Calculated properties

pre-reactive complex for the protonolysis reaction NbCl5 + CH3OH → Nb(CH3O)Cl4 + HCl in the gas phase, spin-zero state
functional: r2SCAN-D4//ωB97X-D3(BJ)
remark: not checked against measurements
enthalpy at 298 K with respect to the infinitely separated reactants: -76.2 kJ mol⁻¹

gas-phase oxidative addition of H2 to PtCl2(CO) to form PtH2Cl2(CO)
functional: ωB97M-V//ωB97X-D3(BJ)
remark: this method missed its lab check on transition metals' reaction enthalpies; a species has a lower, rearranged form
ΔH of reaction at 298 K: -18.5 kJ mol⁻¹
ΔGr at 1 bar and 100 °C: 20.4 kJ mol⁻¹
ΔGr at 1 bar and 200 °C: 31.0 kJ mol⁻¹
ΔGr at 1 bar and 300 °C: 41.6 kJ mol⁻¹
ΔGr at 1 bar and 400 °C: 52.2 kJ mol⁻¹